DFT results

According to r²SCAN, dolomite CaMg(CO3)2 (R-3) has a valence-band hole effective mass within the ab plane of 3.7 m_0.

At the r²SCAN level, NdTb3S6 (P21/m, no. 11) shows a hole mass mh at 2 degrees from [10−1] of 0.35 m_0, a m*h,b of 1.4 m_0 and a hole mass mh at 4 degrees from [101] of 2.0 m_0.

At the r²SCAN level, Ba2LuCu3O6 (P4/mmm, no. 123) shows a valence-band hole effective mass within the ab plane of 2.1 m_0.

According to r2SCAN+rVV10, Sb2SeS2 (C2/m, no. 12) has a hole mass mh at 3 degrees from [101] of 0.41 m_0, a m*h,b of 0.53 m_0 and a hole mass mh at 21 degrees from [10−1] of 4.0 m_0.

At the r²SCAN level, PbY6O12 (P-1, no. 2) shows a hole mass mh at 4 degrees from [011] of 1.8 m_0, a hole mass mh at 9 degrees from [1−11] of 5.4 m_0 and a mh* (24° from a*) of 8.0 m_0.

At the r2SCAN+rVV10 level, HgHfCl6 (R-3, no. 148) shows a valence-band hole effective mass within the ab plane of 2.4 m_0 and a c-axis hole effective mass of 3.1 m_0.

At the r2SCAN+rVV10 level, VAtO5 (Cc, no. 9) shows a hole mass 10° off the a-axis of 1.7 m_0, a mh at 10° to the (001) plane normal of 3.6 m_0 and a m*h,b of 7.4 m_0.

According to r2SCAN+U, V4O3F9 (P1) has a hole mass mh at 4 degrees from [110] of 2.3 m_0 and a hole mass mh at 6 degrees from [1−10] of 5.9 m_0.